DFT results

compound; symmetry; case; theory; result
Ta5W4(110) slab; I4/mmm, no. 139; -; r²SCAN; E_surf 2.92 J/m^2
BaZnGeSe4; Ama2, no. 40; temperature: 300, grain: 20; HSE06; lattice thermal conductivity along the c axis at room temperature (BTE, HSE06) 1.81 W/mK
Li2NiGa; F-43m, no. 216; -; r²SCAN; intrinsic resistivity at 300 K 8.2 micro-ohm cm
BaCdGeSe4; Ama2, no. 40; -; r2SCAN+rVV10, averaged at 300 K; average effective mass of holes 0.94 m0
HoFe6Ga6(010) slab; Immm, no. 71; -; r²SCAN; E_surf 1.62 J/m^2
Sr2Ga2O5(100) slab; Pbca, no. 61; -; r²SCAN; ionisation energy 4.88 eV
PbGe2I6; R-3m, no. 166; -; HSE06 with spin-orbit coupling where it matters, averaged at 300 K; ⟨mh*⟩ (HSE06) 1.14 m0
BaMn2O3; Immm; -; r²SCAN; theoretical direct gap Eg^dir 1.68 eV